Task: estimate the MS2 result for HfZrTi2O8 (space group Pm).
Answer: orientationally averaged effective hole mass (harmonic average) 1.895 m_0